Calculated properties

Crystal	Symmetry	Case	Functional	Result
CdI2-type hafnium(IV) sulfide	-	2D form, N = 2 layers	rev-vdW-DF2	energy of cleavage 0.33 J/m2
MnCo3Ga4	P4/mmm	(110) surface, 3.9 Å film	PBEsol+DMFT	largest persistent d-electron local moment in the paramagnet 3.615 μ_B; instantaneous d-shell moment (maximum over sites) 3.750 μ_B
Cd3Tl2Sb3	P-1	P substituting for Sb (next to 3 Cd and 1 Sb), 1 in 12	DFT (PBEsol)	energy of substitution 0.11 eV
MnNiS4	C2/m	-	r2SCAN meta-GGA	density of states within about 0.2 eV of the Fermi energy 0.256 states/eV per atom; spin polarization P close to the Fermi level -39.59 %; largest atomic spin magnetic moment 3.003 μ_B